Simulation summary

With HSE06 (relaxed in HSE06), we obtain for Cl on O's site in amorphous In-Ga-Zn oxide (In:Ga:Zn = 1:1:2) (remark: a learned potential made the glass; not checked against measurements) a standard deviation over sites of the reaction energy of filling the O vacancy (from ½Cl2, charge +2 when empty and +1 when filled, Fermi level at the conduction band minimum) of 0.81 eV.